First-principles data

formula & symmetry & system & functional & remark & result \\
\hline
TiZr$_{2}$O$_{6}$(100) & No. 136 & 4.8 Å thick & DFT-PBEsol & - & computed smallest direct gap 3.834 eV \\
PtNiAl3 & P3m1 & neutral Al vacancy (site 6 of 9), 45-atom cell, from the pure elements & DFT-HSE06 & doubtful: it includes the strain energy of another functional's geometry & formation energy 3.04 eV \\
GaCo$_{3}$Mg$_{2}$ & - & (10$\bar{1}$0) surface slab, about 8 Å thick, orientation given in the ordered crystal's axes, with iron in place of the outermost cobalt & DFT-HSE06 & doubtful & work function 3.60 eV \\
La$_{2}$AsTe & No. 160 & I at the Te position (I$_\text{Te}$), 1/13 substitution & DFT-PBEsol & - & density of states within about 0.4 eV of the Fermi level 0.512 states/eV per atom \\